WC run on Si3H, sheet, with F for the outermost H finished: electron affinity (EA) = 5.8 eV
DFT (LDA) run on MnFeCo2 (110) surface (P4mm), film 3.4 angstroms in thickness finished: N(E) within ~0.2 eV of EF = 1.456 states/eV per atom, spin polarization around the Fermi energy = -50.24 %, largest atomic spin magnetic moment = 3.480 Bohr magnetons
DFT (PBE) run on WMoSi4 (Cmmm) finished: Voigt–Reuss–Hill shear modulus = 185.1 GPa, Young's modulus E in the Hill approximation = 430.0 GPa
r²SCAN+D3(BJ) run on Si2CGe (Pmn2_1), Ge_C⁰, supercell size: 32 atoms, reference: pure elements (remark: doubtful: it includes the strain energy of another functional's geometry) finished: defect formation enthalpy ΔHf = 0.2 eV